First-principles data

Ir(CH$_2$CHCH$_2$)(CO)$_3$ + SiH$_3$N(CH$_3$)$_2$ → Ir(N(CH$_3$)$_2$)(CO)$_3$ + SiH$_3$CH$_2$CHCH$_2$ (ligand exchange, gas phase) was studied in ωB97X-D3(BJ), where its entropy of activation at 298 K and 1 bar (singlet pathway, from separated reactants) equals -221.0 J/(mol K) and its vibrational zero-point component of Δ‡H on the singlet PES referenced to the separated reactants equals 10.5 kJ/mol.
EtCp adsorbed on Si-terminated NiSi2(111) precovered with 15.6 Si per nm² (A = 1.15 nm²) was studied in optB88-vdW//rev-vdW-DF2 (remark: the same calculation in rev-vdW-DF2 missed its lab check on clean surfaces), where its formation energy with CH$_4$(g) and H$_2$(g) as reference states equals 5.52 eV.
Within optB88-vdW//rev-vdW-DF2, the reaction Sc(Me-amd)(Cp)* → Sc(Cp)* + Me-amd* on Sc/Si-terminated ScSi(010) (axes c < a < b) (Me-amd: N,N'-dimethylacetamidinate) (remark: the same calculation in rev-vdW-DF2 missed its lab check) is found to have an activation energy from the adsorbed reactant of 1.93 eV.
an interstitial Ir atom in amorphous SiOC with 9% C and no H (-1 charge state, Fermi level at the middle of the gap, averaged over supercells using the most stable site in each) was studied in r2SCAN (remark: not checked against measurements; the glass is a bond-switching model; the glass settled further in some cells), where its solution energy with bulk iridium as the reference state equals 3.82 eV and its formation energy with μ_Ir set to the energy of an isolated Ir atom equals -3.28 eV.
Mn incorporated on the Al sublattice ($\mathrm{Mn_{Al}}$) in wurtzite aluminum nitride (space group P6$_3$mc) (charge 0, spin 2, about C3v symmetry, nucleus: N with 3 Al at 1.86 to 1.89 Å and 1 Mn at 1.99 Å, 1.99 Å from the atom with the most spin, mean of 3 alike) was studied in r²SCAN on HSE06 geometries, where its ¹⁴N nuclear quadrupole coupling constant equals 0.61 MHz and its net unpaired spin inside the atomic Voronoi polyhedron equals 0.081 electrons.
Within spin-polarized r²SCAN+rVV10 on geometries relaxed without spin, a polar Pca2_1 HfO$_2$(001) slab between the Ti faces of two TiN(111) electrodes shorted together (8 cation planes thick, rock-salt TiN strained to fit the film, abrupt single-domain model, polarization counted from cubic fluorite, with 1/2 O removed for each outermost cation at its top interface, polarized toward the top interface) (remark: the same calculation in HSE06 missed its lab check; electrons in the film probably pin an interface's barrier) is found to have an n-type Schottky barrier with polarisation pointing away from the interface of 0.99 eV, a φ$_{Bn}$ at the interface where P points from the film into the electrode of 0.33 eV, a hole Schottky barrier height with polarization pointing away from the interface of 3.94 eV and an E$_F$ − E$_V$ at the interface that the polarisation points towards of 4.60 eV.
An O atom (bonded to 3 In and 1 Ga at 2.10 to 2.18 Å) in amorphous In-Ga-Zn-O (In:Ga:Zn = 3:2:1) (defect-free, melt-quenched sample 3) was studied in HSE06 on r²SCAN geometries (remark: such values missed their lab check; a learned potential made the glass), where its NQCC C_Q for ¹⁷O equals 1.94 MHz.
Within r²SCAN+rVV10, the band of the rock of CH3 bonded to C (the highest in wavenumber of 5 such; 3 modes per cell) at the reacting site after the step O-H* + Hf(OiPr)4 → O-Hf(OiPr)3* + iPrOH on α-cristobalite SiO$_2$(101) slab bearing 4.9 single silanols (≡Si-OH) per square nanometer of surface (simulation cell of 1.6 nm²) (remark: the product may have lower forms) is found to have a contribution of the assigned motion to the band of 70 %.
Within DD-r²SCAN, a H–vacancy defect pair ($\mathrm{H_{i}}$–$\mathrm{V_{Si}}$) in 4H-silicon carbide (space group P6$_3$mc) (ground-state configuration in each charge state) (remark: the spin is unsure; not checked against measurements) is found to have an ε(-1/0) − E$_v$ of 1.64 eV, a pressure derivative of the (0/-1) level position above the valence-band maximum of -6 meV/GPa and a pressure derivative of the (0/-1) level depth below the conduction-band minimum of 9 meV/GPa.
Within r2SCAN, Zr on In's site next to interstitial F in bixbyite In2O3 (space group Ia-3) (charge 0, on the In site with 6 O at 2.13 to 2.23 Å) is found to have a mean QTAIM charge q(O) of 2 atoms 2.0 Å from the centre of the defect of -1.29 e, a Bader charge on a single O atom at 2.1 Å from the defect centre of -1.31 e, a Bader charge on a single O atom at 2.5 Å from the defect centre of -1.33 e, a mean QTAIM charge q(In) of 2 atoms 2.9 Å from the centre of the defect of 1.98 e, a Bader charge on a single O atom at 3.0 Å from the defect centre of -1.32 e and a Bader charge on a single In atom at 3.1 Å from the defect centre of 1.96 e.
The etch step *Ga + *OH + HBr(g) → *Ga-Br + H2O(g) (HBr turning OH into H2O) on hydroxylated β-Ga$_2$O$_3$(010) slab with a terminal OH density of 5.8 nm⁻² and a bridging OH density of 5.8 nm⁻² (in-plane cell area of 1.37 nm²) was studied in r²SCAN+rVV10 (remark: the saddle covers only a later part of the step; charges from the smooth valence density), where its Bader charge of the reacting O atom at the transition state equals -1.32 e, its Bader charge of the reacting Br atom at the transition state equals -0.73 e and its Bader charge of the reacting H atom at the transition state equals 0.69 e.
Within r²SCAN ΔSCF, S on C's site next to a vacancy of C in C (space group Fd-3m) (charge 0, atom: C with 3 C at 1.51 to 1.57 Å and 1 S at 1.95 Å, 1.9 Å from the defect) (remark: such values missed their lab check; one k-point can split like atoms by about 0.3 eV) is found to have a C 1s core-level shift relative to the perfect crystal of -0.82 eV, an initial-state C 1s binding-energy shift with respect to the pristine crystal of -0.28 eV and a ΔE$_B$(C 1s) due to final-state effects (vs. the pristine host) of -0.54 eV.